r²SCAN gives an In atom (neighbours O at 2.12, 2.15, 2.21, 2.34, 2.48 and 2.61 Å; H at 1.87 Å; nearest metal In at 3.28 Å; 1.87 Å from the defect) at an O vacancy holding two H (charge 0; as two H on metals; the missing O was bonded to 3 In and 1 Ga; nearest metals In at 2.1 Å, Ga at 2.2 Å, In at 2.3 Å, In at 2.4 Å and In at 3.3 Å) in amorphous In-Ga oxide (In:Ga = 3:1) (remark: such values missed their lab check, which had only other elements; a learned potential made the glass) a ¹¹⁵In quadrupolar coupling constant C_Q of -225 MHz and an EFG tensor asymmetry of 0.39.
LAK on r2SCAN geometries gives an In atom (bonded to 5 O; 3.81 Å from the defect) at interstitial H (charge -1; as a hydroxyl; nearest metals In at 2.4 Å, Ga at 2.4 Å, Ga at 2.5 Å, Ga at 2.8 Å and Ga at 3.1 Å) in amorphous In-Ga-O with In:Ga = 1:1 (remark: such values missed their lab check, which had only other elements; a learned potential made the glass; it may ionize in a larger cell; metals trap two of the electrons, and in HSE06 such forms are almost never as stable as charge +1) a ¹¹⁵In quadrupolar coupling constant C_Q of 138 MHz.
r2SCAN with semicore states predicts that an In atom (bonded to 6 O at 2.13 to 2.38 Å) in amorphous In-Zn-O with In:Zn = 2:1 (undefected host, quenched structure no. 5) (remark: such values missed their lab check, which had only other elements; a learned potential made the glass) has a ¹¹⁵In quadrupolar coupling constant C_Q of 129 MHz.
LAK on r2SCAN geometries gives an In atom (bonded to 5 O; to 6 O without the defect; 2.96 Å from the defect) at an O vacancy (charge +2; the missing O was bonded to 4 In; nearest metals In at 1.8 Å, In at 2.4 Å, In at 2.9 Å, In at 3.0 Å and Zn at 3.2 Å) in amorphous In-Zn-O with In:Zn = 5:1 (remark: such values missed their lab check, which had only other elements; a learned potential made the glass) a ¹¹⁵In quadrupolar coupling constant C_Q of 163 MHz.
r²SCAN gives an In atom (bonded to 6 O; 3.76 Å from the defect) at an O vacancy (charge 0; the missing O was bonded to 1 In and 3 Zn; nearest metals In at 1.8 Å, Zn at 1.9 Å, Zn at 2.1 Å, Zn at 2.7 Å and Zn at 3.7 Å) in amorphous mixed oxide of indium, gallium and zinc in the atomic proportions 5:1:6 (remark: such values missed their lab check, which had only other elements; a learned potential made the glass) a ¹¹⁵In quadrupolar coupling constant C_Q of 195 MHz and an EFG tensor asymmetry of 0.77.
r2SCAN with semicore states gives an In atom (bonded to 6 O at 2.10 to 2.40 Å) in amorphous In-Ga-Zn oxide (In:Ga:Zn = 4:1:1) (defect-free, quenched sample 5) (remark: such values missed their lab check, which had only other elements; a learned potential made the glass) a ¹¹⁵In quadrupolar coupling constant C_Q of -119 MHz.